DFT results

crystal  functional  remark  shortest interatomic distance to W at the top of the lowest hopping barrier [Å]  hTS of the easiest hop (zero at the clean surface's outermost atom) [Å]  Bader charge at the saddle point for the most favorable hop [e]  absolute Hirshfeld spin moment of the adatom at the saddle point of the easiest hop [μ_B]
a single Mo adatom on W(110) with Pt in a quarter of its top layer  r²SCAN+rVV10  the added element's arrangement is assumed  2.29  1.84  0.23  0.00